{"formula": "orthorhombic InB₃P₂As₂", "sg": "Amm2", "case": "Se atom occupying an As lattice site (SeAs), 1 out of 18", "xc": "GGA-PBEsol", "density of states within about 0.4 eV of the Fermi level [states/eV per atom]": 0.130}
{"formula": "alpha-Ta2C", "sg": "P-3m1", "case": "Cl substituting for C, 25% Cl", "xc": "HSE12s", "density of states within about 0.4 eV of the Fermi level [states/eV per atom]": 0.395}
{"formula": "orthorhombic HfCrAl₄", "sg": "Pmma", "xc": "HSE12", "density of states within about 0.4 eV of the Fermi level [states/eV per atom]": 0.308, "spin polarisation near the Fermi level [%]": -22.04, "largest spin moment on one atom [μB]": 2.749}
{"formula": "tetragonal Ti₄CoSn", "sg": "P4/mcc", "xc": "LDA", "density of states within about 0.4 eV of the Fermi level [states/eV per atom]": 1.377}
{"formula": "Hf₂TiSe₆", "case": "neutral Ti-site vacancy (VTi) in a sheet, 36 atoms per supercell", "xc": "GGA-PBEsol", "density of states within about 0.4 eV of the Fermi level [states/eV per atom]": 0.419}
{"formula": "orthorhombic AgNbS₃", "sg": "Cmcm", "xc": "SG4", "density of states within about 0.4 eV of the Fermi level [states/eV per atom]": 0.103}
{"formula": "trigonal AuAl", "sg": "P3̄1m", "xc": "rev-vdW-DF2", "density of states within about 0.4 eV of the Fermi level [states/eV per atom]": 0.203}
{"formula": "CaAg2TeSe4", "sg": "Imma", "case": "neutral Ag vacancy (site 2 of 2), 32-atom cell", "xc": "GGA-PBEsol", "density of states within about 0.4 eV of the Fermi level [states/eV per atom]": 0.493}
{"formula": "trigonal Ag₃In₄Sn", "sg": "P3m1", "case": "Sb atom occupying a Sn lattice site (SbSn), 1 out of 4", "xc": "GGA-PBEsol", "density of states within about 0.4 eV of the Fermi level [states/eV per atom]": 0.378}
{"formula": "ScNi2In", "sg": "Fm-3m", "case": "Hf substituting for Sc, 1 in 8", "xc": "GGA-PBEsol", "density of states within about 0.4 eV of the Fermi level [states/eV per atom]": 0.663}
{"formula": "tetragonal Ni₂AgAl₃", "sg": "P4/mmm", "case": "neutral interstitial N atom (Nᵢ), 24 atoms per supercell", "xc": "r²SCAN", "density of states within about 0.4 eV of the Fermi level [states/eV per atom]": 0.357}
{"formula": "Hf2Mo2C3", "sg": "P-1", "xc": "r2SCAN+SOC", "density of states within about 0.4 eV of the Fermi level [states/eV per atom]": 0.389}